Calculated properties

TaCu2 (space group #139) was studied in SG4, where its elastic Debye temperature equals 295.1 K.